Calculated properties

indium phosphide (F$\bar{4}$3m, cubic), In-site C in the core of the 30° In-core Shockley partial, Burgers vector 1/6⟨112⟩, line along ⟨110⟩, glide plane (111), core structure: glide set, with its core atoms paired along the line, one defect per 16.7 Å of line by HSE06 on r²SCAN geometries (remark: not checked against measurements; includes the potential of a charged line, which depends on the cell) -> transition level above the bulk valence band (+1/0, at the core) 1.25 eV
aluminum nitride (P6$_{3}$mc, hexagonal), Ni_Al at a c-type screw threading dislocation, Burgers vector [0001], line along [0001], lowest core structure found, one defect per 10.0 Å of line by HSE06 on r²SCAN geometries (remark: not checked against measurements) -> transition level above the bulk valence band (-1/-2, in the bulk) 4.77 eV
AlSb (F-43m), Fe on Al's site at the Sb core of the 30° Shockley partial, Burgers vector 1/6⟨112⟩, line along ⟨110⟩, glide plane (111), core structure: glide set, with its core atoms paired along the line, one defect per 17.5 Å of line by HSE06 on r²SCAN geometries (remark: not checked against measurements; includes the potential of a charged line, which depends on the cell) -> transition level above the bulk valence band (0/-1, at the core) 0.21 eV
Si (Fd-3m), interstitial As at the perfect screw dislocation, Burgers vector 1/2⟨110⟩, line along ⟨110⟩, core structure: glide set, reconstructed with a double period, one defect per 15.4 Å of line by DFT (r2SCAN) (remark: not checked against measurements) -> transition level above the bulk valence band (+3/0, in the bulk) 0.16 eV, transition level above the bulk valence band (0/-1, in the bulk) 0.51 eV
silicon carbide (P6$_{3}$mc, hexagonal), phosphorus on the carbon sublattice at the C core of a basal 90° Shockley partial, 4H polytype, Burgers vector 1/3⟨1-100⟩, line along ⟨11-20⟩, glide plane (0001), core structure: glide set, with the double-period reconstruction, one defect per 12.3 Å of line by DFT (r2SCAN) (remark: not checked against measurements) -> transition level above the bulk valence band (+1/-1, at the core) 2.14 eV
AlAs (F-43m), O on As's site at the As core of the 30° Shockley partial, Burgers vector 1/6⟨112⟩, line along ⟨110⟩, glide plane (111), core structure: glide set, with its core atoms paired along the line, one defect per 16.1 Å of line by DFT (r2SCAN) (remark: not checked against measurements) -> transition level above the bulk valence band (+1/0, in the bulk) 1.14 eV, transition level above the bulk valence band (0/-1, in the bulk) 1.29 eV
gallium arsenide (F$\bar{4}$3m, cubic), Fe on the Ga sublattice at the As-terminated core of the Frank partial dislocation of vacancy character, Burgers vector 1/3⟨111⟩, line along ⟨110⟩, fault plane (111), lowest core structure found, one defect per 16.0 Å of line by DFT (r2SCAN) (remark: not checked against measurements) -> transition level above the bulk valence band (0/-1, in the bulk) 0.48 eV
gallium nitride (P6$_{3}$mc, hexagonal), cobalt on the gallium sublattice at a threading edge dislocation with b = 1/3⟨11-20⟩, Burgers vector 1/3⟨11-20⟩, line along [0001], glide plane (1-100), core structure: 8 ring, one defect per 10.4 Å of line by DFT (r2SCAN) (remark: not checked against measurements) -> transition level above the bulk valence band (0/-1, at the core) 1.46 eV, transition level above the bulk valence band (+1/0, in the bulk) 0.14 eV, transition level above the bulk valence band (0/-1, in the bulk) 1.27 eV